{"formula": "TaWNiAl5", "sg": "Pmm2", "xc": "r²SCAN", "DOS within ~0.2 eV of E_F [states/eV per atom]": 0.448, "isotropic shear modulus μ (Hill approximation) [GPa]": 98.32, "Hill-averaged Young's modulus [GPa]": 244.8, "Poisson's ratio (Hill)": 0.245, "longitudinal acoustic velocity (polycrystalline average) [km s⁻¹]": 6.069, "S-wave velocity of the polycrystalline material [km s⁻¹]": 3.529}
{"formula": "NbIrGa5", "sg": "P4/mmm", "xc": "LAK", "DOS within ~0.2 eV of E_F [states/eV per atom]": 0.444}
{"formula": "Y5NiSe4", "sg": "I4/m", "case": "+1.6% biaxial strain in the (001) plane", "xc": "HSE06", "DOS within ~0.2 eV of E_F [states/eV per atom]": 0.594, "strain energy E_s [meV/atom]": 6.043, "direction-averaged in-plane stress σ_ip (positive for tension) [GPa]": 2.391}
{"formula": "MgMnCu2N", "sg": "P4/mmm", "xc": "PBEsol", "remark": "not the ground state", "DOS within ~0.2 eV of E_F [states/eV per atom]": 0.398, "spin polarisation in the vicinity of the Fermi level [%]": -31.27, "maximum local spin moment [μ_B]": 2.598, "magnetocrystalline anisotropy energy (MAE, easy axis positive) [meV/atom]": -0.049, "uniaxial magnetocrystalline anisotropy constant K_u (positive for easy axis) [MJ/m³]": -0.664, "atomic orbital magnetic moment (most magnetic element) [μ_B]": 0.030}
{"formula": "LaHgGa", "sg": "P6_3/mmc", "case": "using the LaZnGa cell parameters", "xc": "HSE06", "DOS within ~0.2 eV of E_F [states/eV per atom]": 0.489}
{"formula": "Zr5In2Ge", "sg": "I4/mmm", "xc": "r²SCAN", "DOS within ~0.2 eV of E_F [states/eV per atom]": 0.795}
{"formula": "Hf2ZrTi3Ge2Si", "sg": "Amm2", "case": "using the ZrNb2Ti3Ge2Si cell parameters", "xc": "r²SCAN", "DOS within ~0.2 eV of E_F [states/eV per atom]": 0.490}
{"formula": "β-niobium subcarbide", "xc": "HSE06", "DOS within ~0.2 eV of E_F [states/eV per atom]": 0.295}
{"formula": "Mo3RuCN", "sg": "Imm2", "case": "uniaxially strained by +1% along [100], zero transverse strain", "xc": "r²SCAN", "remark": "doubtful: the average over energy may be far from the value at the Fermi level itself, and can even change the other way", "DOS within ~0.2 eV of E_F [states/eV per atom]": 0.655}
{"formula": "W2MoCo3", "sg": "Pmm2", "case": "under 1.5 GPa", "xc": "r²SCAN", "DOS within ~0.2 eV of E_F [states/eV per atom]": 1.076}
{"formula": "Au4Ag2Cd3", "sg": "C2/m", "case": "ε_biax = -1.6% in the (010) plane", "xc": "PBEsol+D3(BJ)", "DOS within ~0.2 eV of E_F [states/eV per atom]": 0.306}
{"formula": "Ti2V2Si2C", "sg": "Cm", "case": "under 9 GPa", "xc": "MS1", "DOS within ~0.2 eV of E_F [states/eV per atom]": 0.584}
{"formula": "Ca2IrO4", "sg": "I4/mmm", "xc": "LAK", "DOS within ~0.2 eV of E_F [states/eV per atom]": 0.499}
{"formula": "niobium monosulfide", "sg": "P-6m2", "case": "ε_biax = +1% in the (10-10) plane", "xc": "HSE06", "DOS within ~0.2 eV of E_F [states/eV per atom]": 0.521, "average electron speed at the Fermi level [10⁵ m/s]": 6.787, "strain energy E_s [meV/atom]": 3.561, "direction-averaged in-plane stress σ_ip (positive for tension) [GPa]": 3.789}
{"formula": "cobalt diselenide", "sg": "C2/m", "case": "under 9 GPa", "xc": "mTASK", "DOS within ~0.2 eV of E_F [states/eV per atom]": 0.234}
{"formula": "La3Rh2CdGa2", "sg": "Amm2", "case": "using the La3Rh2InGa2 cell parameters", "xc": "LDA", "DOS within ~0.2 eV of E_F [states/eV per atom]": 0.795}